## CaFe3O5 (space group Cmcm)
r2SCAN+U results
highest lattice vibrational frequency: 701 1/cm
DOS-weighted average phonon frequency ω_av: 327 1/cm
Debye temperature θ_D from the average phonon frequency: 627 K
largest gap in the vibrational density of states (VDOS): 0 1/cm
zero-point energy: 60.8 meV/atom
specific heat capacity at constant volume c_V (T = 298 K): 0.625 J/g·K

## BaCuO2 (space group Cmcm)
r2SCAN meta-GGA results
highest lattice vibrational frequency: 633 1/cm
maximum ω_LO(Γ): 626 1/cm
DOS-weighted average phonon frequency ω_av: 255 1/cm
Debye temperature θ_D from the average phonon frequency: 489 K
largest gap in the vibrational density of states (VDOS): 7 1/cm
zero-point energy: 47.4 meV/atom

## DyLiO2 (space group Pnma, orthorhombic)
r2SCAN meta-GGA results
highest lattice vibrational frequency: 708 1/cm
maximum ω_LO(Γ): 708 1/cm
DOS-weighted average phonon frequency ω_av: 338 1/cm
Debye temperature θ_D from the average phonon frequency: 648 K
largest gap in the vibrational density of states (VDOS): 0 1/cm
zero-point energy: 62.8 meV/atom

## CaO3 (space group Aea2, orthorhombic)
r2SCAN meta-GGA results
highest lattice vibrational frequency: 928 1/cm
DOS-weighted average phonon frequency ω_av: 363 1/cm
Debye temperature θ_D from the average phonon frequency: 696 K
largest gap in the vibrational density of states (VDOS): 177 1/cm
zero-point energy: 67.4 meV/atom
specific heat capacity at constant volume c_V (T = 298 K): 0.864 J/g·K

## GaZn2CuSe4 (space group R3m, rhombohedral)
r2SCAN meta-GGA results
highest lattice vibrational frequency: 259 1/cm
DOS-weighted average phonon frequency ω_av: 143 1/cm
Debye temperature θ_D from the average phonon frequency: 274 K
largest gap in the vibrational density of states (VDOS): 0 1/cm
zero-point energy: 26.5 meV/atom
specific heat capacity at constant volume c_V (T = 298 K): 0.328 J/g·K

## Al3Na4Ge3O12I sodalite
r2SCAN meta-GGA results
highest lattice vibrational frequency: 965 1/cm
DOS-weighted average phonon frequency ω_av: 389 1/cm
Debye temperature θ_D from the average phonon frequency: 746 K
largest gap in the vibrational density of states (VDOS): 170 1/cm
zero-point energy: 72.3 meV/atom
specific heat capacity at constant volume c_V (T = 298 K): 0.592 J/g·K

## CeB2C (space group R-3m)
r2SCAN meta-GGA results
highest lattice vibrational frequency: 1356 1/cm
DOS-weighted average phonon frequency ω_av: 489 1/cm
Debye temperature θ_D from the average phonon frequency: 938 K
largest gap in the vibrational density of states (VDOS): 356 1/cm
zero-point energy: 90.9 meV/atom
specific heat capacity at constant volume c_V (T = 298 K): 0.378 J/g·K

## RuYSi (space group Pnma, orthorhombic)
r2SCAN meta-GGA results
highest lattice vibrational frequency: 360 1/cm
DOS-weighted average phonon frequency ω_av: 196 1/cm
Debye temperature θ_D from the average phonon frequency: 376 K
largest gap in the vibrational density of states (VDOS): 51 1/cm
zero-point energy: 36.4 meV/atom
specific heat capacity at constant volume c_V (T = 298 K): 0.315 J/g·K

## rhombohedral aluminium carbide (space group R-3m, rhombohedral)
r2SCAN meta-GGA results
highest lattice vibrational frequency: 884 1/cm
DOS-weighted average phonon frequency ω_av: 476 1/cm
Debye temperature θ_D from the average phonon frequency: 913 K
largest gap in the vibrational density of states (VDOS): 65 1/cm
zero-point energy: 88.5 meV/atom
specific heat capacity at constant volume c_V (T = 298 K): 0.793 J/g·K

## CaAlH5 (calcium pentahydridoaluminate) (space group P2_1/c, monoclinic)
r2SCAN meta-GGA results
highest lattice vibrational frequency: 1804 1/cm
DOS-weighted average phonon frequency ω_av: 822 1/cm
Debye temperature θ_D from the average phonon frequency: 1577 K
largest gap in the vibrational density of states (VDOS): 74 1/cm
zero-point energy: 152.9 meV/atom
specific heat capacity at constant volume c_V (T = 298 K): 1.03 J/g·K

## chenite Pb4CuS2O14H6
r2SCAN meta-GGA results
highest lattice vibrational frequency: 3731 1/cm
maximum ω_LO(Γ): 3731 1/cm
DOS-weighted average phonon frequency ω_av: 661 1/cm
Debye temperature θ_D from the average phonon frequency: 1269 K
largest gap in the vibrational density of states (VDOS): 2335 1/cm
zero-point energy: 123.0 meV/atom

## LiCu(SO4)F (space group C2/c)
r2SCAN meta-GGA results
highest lattice vibrational frequency: 1259 1/cm
DOS-weighted average phonon frequency ω_av: 439 1/cm
Debye temperature θ_D from the average phonon frequency: 843 K
largest gap in the vibrational density of states (VDOS): 322 1/cm
zero-point energy: 81.7 meV/atom
specific heat capacity at constant volume c_V (T = 298 K): 0.752 J/g·K